Compound	System	Theory	Remark	log10 of the rate constant from the adsorbed state in s⁻¹ at 250 °C
pristine TiN(100)	reaction [C6H6N]* + Mo(MeCp)(CO)2(NO) → [C6H6N]Mo(MeCp)(CO)(NO)* + CO (Mo(MeCp)(CO)2(NO) = dicarbonyl(methylcyclopentadienyl)(nitrosyl)molybdenum) at a full inhibitor layer of aniline (bound by aniline → C6H6N* + ½ H2; 4.5 per nm²), less one molecule per cell,, 1.78 nm² periodic slab, gas held at 10 Pa	transition-state theory on optB88-vdW//r2SCAN+rVV10	not checked against measurements; from a constrained structure, not a true saddle; its electronic state is in doubt; with estimated vibrations	-4.8
amorphous HfO₂ surface with an OH density of 6.7 nm⁻²	reaction [C3H7O]* + Hf(NMe2)4 → NMe2* + [C3H7O]Hf(NMe2)3 (Hf(NMe2)4 = tetrakis(dimethylamido)hafnium) at a full inhibitor layer of isopropanol (bound by iPrOH + OH* → C3H7O* + H2O; 5.0 per nm²), less one molecule per cell,, 1.19 nm² periodic slab, gas held at 10 Pa	transition-state theory on optB88-vdW//r2SCAN+rVV10	not checked against measurements; an unconfirmed saddle; one patch of a glass that a learned potential made; with estimated vibrations	-21.9